{"formula": "amorphous In-Ga-Zn oxide (In:Ga:Zn = 1:1:2)", "case": "O atom (bonded to 1 In, 1 Ga and 1 Zn at 1.81 to 2.12 Å), defect-free, quenched sample 4", "xc": "r2SCAN meta-GGA", "remark": "such values missed their lab check; a learned potential made the glass", "quadrupole coupling C_Q of ¹⁷O [MHz]": 3.67, "field-gradient asymmetry η": 0.79}
{"formula": "a-InGaZnO4 at a low density of 4.75 g/cm³", "case": "O atom (bonded to 1 In, 1 Ga and 1 Zn; 3.80 Å from the defect) at an O vacancy holding two H (charge +2; as one H on metal and a hydroxyl; the missing O was bonded to 1 In and 3 Zn; nearest metals Zn at 1.9 Å, In at 1.9 Å, Zn at 2.0 Å, Zn at 3.1 Å and Zn at 3.2 Å)", "xc": "HSE06 on r²SCAN geometries", "remark": "such values missed their lab check; a learned potential made the glass", "quadrupole coupling C_Q of ¹⁷O [MHz]": 4.37}
{"formula": "amorphous In-Ga-Zn oxide (In:Ga:Zn = 1:2:1)", "case": "O atom (bonded to 1 In, 1 Ga and 1 Zn; 3.19 Å from the defect) at an O vacancy holding one H (charge -1; as H on metal; the missing O was bonded to 2 In and 1 Ga; nearest metals Ga at 1.6 Å, In at 1.9 Å, In at 2.3 Å, In at 3.2 Å and Zn at 3.3 Å)", "xc": "r2SCAN meta-GGA", "remark": "such values missed their lab check; a learned potential made the glass; metals trap two of the electrons, and in HSE06 such forms are almost never as stable as charge +1; the sign means little, as η is near 1", "quadrupole coupling C_Q of ¹⁷O [MHz]": -4.66, "field-gradient asymmetry η": 0.90}
{"formula": "a-InGaZnO (In:Ga:Zn = 2:2:1)", "case": "O atom (bonded to 3 Ga at 1.87 to 1.98 Å), defect-free quenched configuration #2", "xc": "r2SCAN meta-GGA", "remark": "such values missed their lab check; a learned potential made the glass", "quadrupole coupling C_Q of ¹⁷O [MHz]": 6.19, "field-gradient asymmetry η": 0.26}
{"formula": "a-InGaZnO (In:Ga:Zn = 4:2:3)", "case": "O atom (bonded to 3 In and 1 Zn; to 2 In and 1 Zn without the defect; 3.58 Å from the defect) at interstitial H (charge -1; as a hydroxyl; nearest metals Zn at 2.5 Å, Zn at 2.5 Å, In at 2.6 Å, In at 2.9 Å and In at 3.0 Å)", "xc": "r2SCAN meta-GGA", "remark": "such values missed their lab check; a learned potential made the glass; it may ionize in a larger cell; metals trap two of the electrons, and in HSE06 such forms are almost never as stable as charge +1", "quadrupole coupling C_Q of ¹⁷O [MHz]": 2.38, "field-gradient asymmetry η": 0.55}
{"formula": "a-InGaZnO (In:Ga:Zn = 5:1:3)", "case": "O atom (bonded to 1 In and 3 Zn; 3.49 Å from the defect) at an O vacancy holding one H (charge +1; as H on metal; the missing O was bonded to 3 In and 1 Zn; nearest metals In at 2.0 Å, In at 2.4 Å, In at 2.5 Å, Zn at 2.9 Å and In at 3.4 Å)", "xc": "LAK on r²SCAN geometries", "remark": "such values missed their lab check; a learned potential made the glass; the structure isn't a minimum in HSE06", "quadrupole coupling C_Q of ¹⁷O [MHz]": 2.92}
{"formula": "a-InGaZnO (In:Ga:Zn = 1:3:6)", "case": "O atom (bonded to 3 Ga and 1 Zn; to 2 Ga and 1 Zn without the defect; 2.95 Å from the defect) at an O vacancy (charge 0; the missing O was bonded to 1 Ga and 3 Zn; nearest metals Zn at 1.5 Å, Zn at 1.6 Å, Zn at 1.9 Å, Ga at 2.6 Å and Zn at 3.1 Å)", "xc": "HSE06 on r²SCAN geometries", "remark": "such values missed their lab check; a learned potential made the glass; includes a lasting rearrangement of the glass", "quadrupole coupling C_Q of ¹⁷O [MHz]": -3.91}
{"formula": "a-GaZnO (Ga:Zn = 1:1)", "case": "O atom (bonded to 2 Ga and 1 Zn at 1.81 to 1.96 Å), defect-free quenched configuration #2", "xc": "HSE06 on r²SCAN geometries", "remark": "such values missed their lab check; a learned potential made the glass", "quadrupole coupling C_Q of ¹⁷O [MHz]": 5.26}